Relaxed structures from a DFT study of C on As's site at the As core of the 30° Shockley partial in AlAs (F-43m)

They can include metastable forms and reference structures, such as a clean host or a free molecule. Learned potentials proposed many of the starting structures, and made any amorphous part.

The defect in the dipole's cell (Al288As287C, charge -1), relaxed in r2SCAN:
576
Lattice="21.4726 -19.6914 0.9582 20.3661 19.6914 -0.876 0 0 16.0645" pbc="T T T"
As 12.508 9.41 -0.377
Al 14.846 10.226 -0.254
Al 28.761 10.262 -0.311
As 17.216 6.145 -0.206
As 24.185 6.137 -0.176
Al 19.542 6.962 -0.173
Al 26.496 6.957 -0.231
As 19.525 9.423 -0.186
As 26.463 9.413 -0.233
Al 21.847 10.255 -0.18
As 14.879 12.691 -0.228
Al 17.214 13.511 -0.152
Al 24.185 13.584 -0.171
Al 24.254 3.679 -0.12
As 21.868 12.719 -0.143
As 17.286 15.97 -0.063
As 24.262 16.051 -0.092
Al 15.202 0.413 0.034
Al 22.062 0.4 0.026
Al 19.625 16.805 -0.04
As 12.95 -0.46 0.121
Al 26.908 -2.862 0.222
Al 12.992 -2.922 0.279
As 29.343 -6.954 0.382
As 31.695 -3.596 0.37
Al 10.735 -6.294 0.467
Al 31.672 -6.083 0.473
As 10.759 -3.888 0.471
As 8.39 -6.988 0.599
Al 34.053 -2.818 0.827
Al 6.114 -2.437 0.756
C 6.184 -0.419 0.85
Al 4.339 0.282 0.942
As 41.302 -0.426 1.063
Al 39.003 0.409 1.129
As 34.22 -0.373 1.227
As 4.296 2.801 1.205
Al 6.602 3.705 1.284
As 6.657 6.163 1.376
Al 34.549 3.75 1.476
As 34.586 6.201 1.512
As 32.239 3.025 1.634
Al 8.998 6.932 1.553
Al 11.346 10.265 1.608
As 9.536 -0.606 1.731
As 11.423 2.814 1.659
As 13.698 6.134 1.706
Al 29.951 7.021 1.658
As 29.932 9.468 1.676
Al 13.743 3.674 1.781
Al 27.723 3.688 1.827
As 20.706 6.137 1.842
As 27.661 6.15 1.77
Al 16.03 6.953 1.788
Al 23.023 6.957 1.831
As 16.021 9.414 1.765
As 22.995 9.416 1.822
Al 18.351 10.233 1.819
Al 25.308 10.241 1.78
As 25.299 12.698 1.814
As 30.084 -0.426 1.918
As 18.451 2.862 1.889
As 25.418 2.861 1.892
Al 20.77 3.679 1.901
As 18.372 12.692 1.856
Al 20.698 13.52 1.872
Al 23.083 16.824 1.926
As 23.252 -0.422 2.036
Al 18.594 0.408 2.049
Al 25.56 0.404 2.002
As 20.758 15.976 1.961
As 16.288 -0.415 2.093
Al 11.729 0.399 2.05
As 18.772 -16.818 2.207
Al 21.093 -15.997 2.169
As 21.15 -13.533 2.247
Al 21.139 -6.152 2.25
As 21.078 -3.694 2.179
Al 16.427 -2.872 2.207
Al 23.395 -2.877 2.181
Al 16.53 -12.691 2.307
Al 23.479 -12.724 2.256
As 23.495 -10.258 2.283
As 16.531 -10.235 2.332
Al 18.846 -9.424 2.286
Al 25.821 -9.437 2.324
As 18.822 -6.965 2.268
As 25.812 -6.974 2.295
Al 14.175 -6.162 2.35
As 14.13 -3.704 2.304
As 28.099 -3.689 2.27
Al 30.423 -2.829 2.306
Al 32.218 0.672 2.302
Al 28.141 -6.149 2.365
Al 9.539 -2.995 2.398
Al 7.249 0.255 2.421
As 30.498 -10.278 2.467
Al 11.891 -9.444 2.465
As 11.875 -6.997 2.497
As 32.843 -6.946 2.513
Al 7.218 -6.122 2.591
As 7.207 -3.661 2.621
Al 35.187 -6.158 2.728
As 35.247 -3.696 2.816
Al 37.604 -2.885 2.91
As 2.941 -0.412 2.901
Al 0.634 0.409 2.998
As 37.832 -0.43 3.112
Al 35.53 0.374 3.216
As 7.77 2.704 3.223
As 35.671 2.858 3.444
Al 33.432 7 3.541
Al 10.116 3.542 3.583
As 10.164 6.044 3.586
As 12.507 9.406 3.639
Al 31.143 3.831 3.675
As 31.099 6.265 3.662
Al 12.492 6.923 3.691
Al 28.769 10.281 3.692
As 14.933 2.855 3.827
As 28.887 2.863 3.824
As 17.206 6.132 3.81
As 24.19 6.141 3.837
Al 19.533 6.949 3.843
Al 26.501 6.969 3.78
As 19.513 9.408 3.829
As 26.468 9.427 3.778
Al 14.843 10.23 3.762
Al 21.835 10.231 3.835
As 14.871 12.697 3.79
Al 24.162 13.519 3.841
As 21.944 2.859 3.918
Al 17.265 3.673 3.879
Al 24.253 3.682 3.892
As 21.846 12.689 3.871
Al 17.207 13.512 3.866
As 24.215 15.974 3.916
As 19.787 -0.419 4.05
As 26.688 -0.42 4.044
Al 22.087 0.403 4.032
Al 28.993 0.384 3.963
As 17.268 15.973 3.961
Al 19.605 16.808 3.975
Al 15.063 0.406 4.07
As 22.246 -16.819 4.165
Al 17.61 -15.998 4.229
Al 24.592 -16.03 4.156
As 17.602 -3.696 4.211
As 24.575 -3.698 4.212
Al 19.909 -2.875 4.178
Al 26.898 -2.869 4.246
As 12.727 -0.428 4.18
As 24.639 -13.555 4.258
As 17.672 -13.531 4.3
Al 19.989 -12.712 4.261
Al 26.962 -12.712 4.331
As 20.003 -10.248 4.291
As 26.996 -10.244 4.348
Al 22.326 -9.435 4.286
As 15.351 -6.973 4.342
As 22.307 -6.972 4.266
Al 17.659 -6.153 4.277
Al 24.632 -6.157 4.29
Al 12.945 -2.881 4.298
As 13.067 -10.25 4.442
Al 15.373 -9.427 4.352
As 29.347 -6.948 4.398
As 31.71 -3.587 4.381
Al 29.331 -9.428 4.45
Al 10.68 -6.136 4.487
Al 31.677 -6.078 4.487
As 10.635 -3.651 4.497
As 8.374 -6.951 4.588
Al 6.169 -2.882 4.72
As 6.434 -0.427 4.739
Al 34.09 -2.848 4.829
Al 4.099 0.383 4.931
Al 32.287 0.672 4.892
As 41.259 -0.42 5.066
Al 38.954 0.409 5.154
As 4.266 2.847 5.218
Al 6.617 3.636 5.223
As 34.427 -0.439 5.259
As 6.661 6.114 5.369
Al 34.572 3.756 5.476
As 34.593 6.205 5.531
Al 8.995 6.922 5.554
Al 11.343 10.263 5.621
As 11.377 2.782 5.689
As 32.28 3.005 5.654
As 13.686 6.115 5.725
Al 29.944 7.033 5.684
As 29.926 9.479 5.69
Al 13.719 3.648 5.802
Al 27.713 3.692 5.816
As 27.655 6.154 5.782
Al 16.022 6.941 5.803
Al 23.023 6.949 5.846
As 16.015 9.404 5.779
As 22.99 9.405 5.839
Al 18.345 10.224 5.834
Al 25.305 10.221 5.8
As 25.293 12.672 5.838
As 18.457 2.86 5.903
As 25.41 2.862 5.905
Al 20.774 3.676 5.916
As 20.706 6.133 5.857
As 18.366 12.684 5.869
Al 20.69 13.51 5.886
Al 23.068 16.805 5.937
As 16.314 -0.421 6.048
As 30.278 -0.36 5.961
Al 18.612 0.406 6.034
Al 25.526 0.403 6.033
As 20.746 15.968 5.967
As 23.228 -0.425 6.064
As 18.758 -16.819 6.222
Al 21.081 -15.995 6.179
As 21.074 -3.695 6.201
Al 16.431 -2.877 6.207
Al 23.391 -2.879 6.202
As 21.146 -13.532 6.26
Al 16.535 -12.688 6.323
Al 23.473 -12.719 6.262
As 23.496 -10.252 6.295
Al 18.847 -9.423 6.304
Al 25.823 -9.428 6.344
As 18.82 -6.964 6.29
As 25.821 -6.963 6.313
Al 14.178 -6.169 6.349
Al 21.137 -6.153 6.269
As 14.134 -3.713 6.283
As 28.124 -3.667 6.283
Al 30.454 -2.792 6.318
Al 11.64 0.387 6.269
As 16.532 -10.231 6.354
Al 11.889 -9.449 6.448
As 11.875 -7.004 6.441
Al 28.152 -6.134 6.381
As 30.496 -10.286 6.479
As 32.838 -6.947 6.529
Al 7.231 -6.2 6.641
Al 9.53 -3.009 6.633
As 7.223 -3.758 6.727
Al 35.182 -6.157 6.753
As 35.233 -3.694 6.857
Al 37.588 -2.877 6.937
As 2.876 -0.422 6.92
Al 7.357 0.436 6.913
Al 0.584 0.413 6.998
As 37.788 -0.418 7.164
As 9.528 -0.605 7.257
Al 35.484 0.434 7.3
As 7.772 2.855 7.286
As 35.671 2.894 7.471
Al 10.153 3.599 7.625
As 10.168 6.082 7.604
Al 33.425 7.008 7.555
Al 31.121 3.771 7.667
As 31.105 6.225 7.669
Al 12.499 6.939 7.707
As 12.51 9.417 7.654
Al 28.765 10.249 7.721
As 14.955 2.858 7.839
As 28.854 2.89 7.83
As 17.212 6.14 7.825
Al 26.496 6.951 7.801
As 19.512 9.409 7.846
As 26.463 9.407 7.799
Al 14.847 10.229 7.778
As 14.877 12.693 7.804
Al 29.029 0.438 7.914
As 21.941 2.855 7.938
Al 17.275 3.685 7.891
Al 24.253 3.676 7.912
As 24.183 6.133 7.856
Al 19.537 6.952 7.859
Al 21.833 10.226 7.852
As 21.835 12.683 7.888
Al 17.211 13.51 7.88
Al 24.151 13.502 7.859
As 24.172 15.958 7.936
As 26.727 -0.41 8.032
As 17.278 15.969 7.97
Al 19.613 16.805 7.993
As 19.751 -0.417 8.077
Al 15.226 0.415 8.068
Al 22.062 0.399 8.058
As 22.233 -16.817 8.178
Al 24.567 -15.995 8.179
As 17.585 -3.69 8.231
As 24.584 -3.693 8.227
Al 19.896 -2.874 8.196
As 12.983 -0.461 8.155
Al 17.617 -15.991 8.25
As 17.675 -13.526 8.318
As 24.632 -13.533 8.271
Al 19.992 -12.71 8.278
Al 26.971 -12.736 8.333
As 20.007 -10.247 8.307
Al 22.329 -9.434 8.302
As 22.313 -6.971 8.281
Al 24.637 -6.153 8.307
Al 17.647 -6.149 8.296
Al 13.008 -2.924 8.312
Al 26.908 -2.861 8.254
As 26.999 -10.262 8.358
Al 15.361 -9.423 8.37
As 15.333 -6.965 8.362
As 29.343 -6.955 8.414
As 31.696 -3.596 8.402
As 13.044 -10.227 8.459
Al 29.331 -9.435 8.463
Al 10.738 -6.304 8.499
Al 31.673 -6.083 8.505
As 10.772 -3.894 8.504
As 8.394 -7.002 8.63
Al 6.101 -2.889 8.752
Al 34.055 -2.817 8.86
As 6.164 -0.417 8.884
Al 3.918 0.436 8.988
As 41.286 -0.424 9.097
Al 38.989 0.408 9.161
As 4.236 2.882 9.238
As 34.228 -0.372 9.26
Al 6.598 3.671 9.3
As 6.655 6.136 9.405
Al 34.551 3.749 9.508
As 34.586 6.2 9.544
Al 8.998 6.929 9.583
Al 11.345 10.265 9.64
As 11.43 2.816 9.692
As 32.24 3.026 9.666
As 13.701 6.137 9.738
Al 29.95 7.024 9.694
As 29.929 9.473 9.719
As 9.583 -0.613 9.796
Al 13.751 3.677 9.813
As 27.66 6.15 9.805
Al 16.033 6.953 9.821
As 16.02 9.414 9.798
Al 25.307 10.225 9.817
As 18.45 2.861 9.922
As 25.418 2.861 9.926
Al 20.769 3.677 9.934
Al 27.722 3.688 9.86
As 20.704 6.134 9.875
Al 23.022 6.951 9.865
As 22.991 9.407 9.856
Al 18.349 10.23 9.853
As 18.366 12.689 9.89
As 25.299 12.679 9.851
Al 20.69 13.511 9.908
As 30.086 -0.426 9.95
Al 25.559 0.404 10.035
As 20.743 15.969 9.994
Al 23.066 16.801 9.974
As 16.294 -0.414 10.134
As 23.251 -0.421 10.069
Al 11.773 0.4 10.086
Al 18.598 0.408 10.085
As 18.764 -16.819 10.239
Al 21.081 -15.992 10.2
As 21.078 -3.695 10.212
Al 16.43 -2.871 10.242
Al 23.395 -2.877 10.214
As 21.147 -13.53 10.279
Al 16.531 -12.692 10.339
Al 23.473 -12.715 10.287
As 23.494 -10.252 10.315
Al 18.846 -9.425 10.318
As 18.821 -6.966 10.3
As 25.814 -6.979 10.329
Al 21.139 -6.154 10.282
As 14.133 -3.704 10.342
As 28.099 -3.69 10.302
Al 30.424 -2.83 10.338
Al 32.223 0.671 10.332
As 16.531 -10.235 10.364
Al 25.825 -9.444 10.359
Al 14.174 -6.163 10.385
Al 28.142 -6.151 10.398
Al 9.559 -3.014 10.433
As 30.495 -10.281 10.499
Al 11.889 -9.445 10.5
As 11.873 -6.998 10.533
As 32.842 -6.946 10.545
Al 7.237 -6.188 10.655
As 7.247 -3.74 10.716
Al 35.187 -6.157 10.762
As 35.247 -3.696 10.85
Al 7.486 0.4 10.828
Al 37.604 -2.884 10.947
As 2.85 -0.428 11.004
Al 0.564 0.414 11.067
As 37.839 -0.43 11.156
Al 35.535 0.373 11.253
As 7.811 2.817 11.305
As 35.671 2.857 11.477
Al 10.176 3.585 11.636
As 10.177 6.072 11.621
Al 33.432 6.999 11.573
Al 31.144 3.83 11.707
As 31.1 6.265 11.696
Al 12.504 6.938 11.724
As 12.512 9.416 11.672
Al 28.77 10.281 11.745
As 17.207 6.133 11.844
Al 26.501 6.97 11.817
As 26.468 9.428 11.818
Al 14.847 10.235 11.796
As 14.873 12.702 11.824
As 14.931 2.857 11.864
As 28.888 2.863 11.857
Al 17.265 3.674 11.913
Al 24.253 3.682 11.926
As 24.19 6.141 11.872
Al 19.534 6.95 11.877
As 19.515 9.409 11.863
Al 21.837 10.232 11.869
As 21.848 12.69 11.904
Al 17.209 13.515 11.902
Al 24.166 13.519 11.876
Al 28.995 0.384 11.994
As 21.944 2.86 11.951
As 17.271 15.975 11.997
As 24.221 15.974 11.951
Al 19.608 16.809 12.019
As 19.788 -0.419 12.086
As 26.689 -0.421 12.076
Al 15.064 0.408 12.11
Al 22.088 0.404 12.066
As 22.227 -16.814 12.201
Al 24.559 -15.991 12.215
As 17.603 -3.696 12.246
As 24.575 -3.699 12.244
Al 19.91 -2.876 12.211
As 12.726 -0.424 12.229
Al 17.61 -15.998 12.265
As 17.672 -13.531 12.333
As 24.631 -13.53 12.3
Al 19.99 -12.712 12.297
As 20.003 -10.249 12.324
Al 22.326 -9.437 12.322
As 22.308 -6.974 12.3
Al 17.66 -6.153 12.31
Al 24.632 -6.159 12.322
Al 12.944 -2.878 12.335
Al 26.898 -2.869 12.278
Al 26.97 -12.732 12.372
As 27 -10.259 12.382
Al 15.374 -9.428 12.385
As 15.351 -6.974 12.375
As 29.346 -6.951 12.43
As 31.71 -3.588 12.414
As 13.067 -10.25 12.475
Al 29.332 -9.431 12.485
Al 10.679 -6.136 12.526
Al 31.677 -6.079 12.52
As 10.635 -3.651 12.541
As 8.376 -6.952 12.67
Al 6.175 -2.879 12.785
Al 34.09 -2.849 12.863
As 6.439 -0.429 12.947
Al 32.289 0.67 12.923
Al 4.104 0.388 12.982
As 41.26 -0.421 13.152
Al 38.955 0.408 13.209
As 4.265 2.852 13.24
As 34.428 -0.44 13.294
Al 6.619 3.621 13.34
As 6.667 6.103 13.421
Al 34.572 3.755 13.51
As 34.594 6.204 13.563
Al 8.998 6.921 13.599
As 11.373 2.791 13.74
As 32.282 3.003 13.686
Al 29.946 7.03 13.72
As 29.93 9.475 13.733
Al 11.343 10.263 13.656
Al 13.718 3.651 13.842
Al 27.713 3.692 13.849
As 13.688 6.118 13.759
As 27.656 6.153 13.816
Al 16.024 6.945 13.837
As 16.019 9.408 13.813
Al 25.307 10.239 13.837
As 18.457 2.862 13.936
As 25.41 2.862 13.938
Al 20.775 3.679 13.95
As 20.708 6.137 13.89
Al 23.025 6.957 13.88
As 22.995 9.415 13.873
Al 18.35 10.229 13.869
As 18.376 12.689 13.903
As 25.296 12.694 13.878
Al 20.702 13.52 13.922
As 30.279 -0.361 13.992
As 20.769 15.977 14.001
Al 23.095 16.826 13.986
As 16.311 -0.421 14.088
As 23.229 -0.425 14.097
Al 18.61 0.408 14.069
Al 25.527 0.403 14.065
Al 21.081 -15.995 14.226
As 21.075 -3.695 14.234
Al 16.429 -2.877 14.241
Al 23.391 -2.879 14.233
As 18.758 -16.818 14.259
As 21.146 -13.532 14.298
Al 23.474 -12.72 14.316
As 23.497 -10.253 14.334
Al 18.847 -9.423 14.338
As 18.82 -6.965 14.322
As 25.821 -6.965 14.343
Al 21.138 -6.154 14.302
As 14.132 -3.711 14.319
As 28.124 -3.668 14.315
Al 11.594 0.388 14.305
Al 16.536 -12.688 14.356
As 16.533 -10.232 14.387
Al 25.824 -9.431 14.375
Al 14.179 -6.168 14.383
Al 28.152 -6.135 14.413
Al 30.454 -2.793 14.35
As 30.496 -10.287 14.514
Al 11.89 -9.447 14.482
As 11.877 -7.003 14.478
As 32.838 -6.947 14.563
Al 7.216 -6.128 14.708
Al 9.505 -2.996 14.669
Al 35.182 -6.157 14.788
As 7.184 -3.675 14.84
As 35.233 -3.694 14.891
Al 37.589 -2.878 14.973
As 2.967 -0.413 15.007
Al 0.655 0.409 15.065
As 37.782 -0.419 15.208
As 9.467 -0.595 15.288
Al 7.163 0.279 15.323
Al 35.48 0.434 15.337
As 7.737 2.76 15.381
As 35.67 2.894 15.505
As 10.158 6.061 15.642
Al 33.426 7.008 15.587
Al 10.109 3.567 15.675
Al 31.122 3.767 15.698
As 31.109 6.219 15.701
Al 12.49 6.929 15.74
Al 29.03 0.437 15.945
As 14.954 2.859 15.874
As 28.854 2.888 15.862
Al 17.275 3.687 15.924
As 21.942 2.857 15.97
As 19.752 -0.417 16.109
As 26.727 -0.411 16.064
As 22.251 -16.818 16.214
Al 24.598 -16.033 16.241
Al 19.896 -2.873 16.228
Al 17.617 -15.991 16.287
As 24.642 -13.558 16.315
Al 19.992 -12.71 16.315
As 20.007 -10.247 16.34
Al 22.329 -9.433 16.338
As 22.313 -6.971 16.315
Al 24.636 -6.153 16.337
Al 17.648 -6.149 16.328
As 17.585 -3.69 16.263
As 24.584 -3.693 16.258
As 17.675 -13.526 16.352
Al 26.97 -12.729 16.372
As 26.997 -10.257 16.391
Al 15.363 -9.423 16.402
As 15.335 -6.965 16.394
As 13.047 -10.228 16.491
Al 29.33 -9.433 16.498
